Simulation summary

crystal, method, remark, smallest bond length between B of the adsorbate and Mo of the surface [angstrom], smallest bond length between H of the adsorbate and Mo of the surface [angstrom], smallest bond length between Cl of the adsorbate and Mo of the surface [angstrom], intra-adsorbate B–H bond length [angstrom], intra-adsorbate B–Cl bond length [angstrom]
BH2Cl_ads on molybdenum (111), rev-vdW-DF2, "some starts fell apart, so it may be short-lived", 2.24, 2.10, 2.54, 1.26, 2.02